Calculations on Hf$_2$Se$_3$ (hafnium selenide) (R-3, rhombohedral) with LDA yield a density of states within about 0.4 eV of the Fermi level of 0.427 states/eV per atom. With LAK, we obtain for Re on the Cr site in MoSi2-type Cr$_2$Al (1 in 18) a density of states within about 0.4 eV of the Fermi level of 0.659 states/eV per atom.